First-principles data

Within r2SCAN+rVV10 with HSE06 band edges, ScAl₃(100) on MgS(100) (remark: this method failed a lab check: a barrier's change between two metals on one substrate) is found to have an n-type Schottky barrier height of 1.00 eV and a p-type Schottky barrier height of 2.84 eV.